When the (100) surface of Pb3Hf2O10 [P21/c] is calculated with r2SCAN meta-GGA (remark: may be polar), the E$_{surf}$ is 0.97 J/m^2.

We ran r2SCAN+rVV10 on the (001) surface of Be2GeTe4 [P-42c] and found that its E$_{surf}$ is 0.55 J/m^2.

We ran r2SCAN meta-GGA on a (1 1 1)-oriented surface of edgarbaileyite (Hg$_6$Si$_2$O$_7$) and found that its E$_{surf}$ is 0.29 J/m^2.

We ran r2SCAN meta-GGA on the (10-14) surface of Au4Hf3O8 [R-3m] (remark: may be polar) and found that its E$_{surf}$ is 1.12 J/m^2.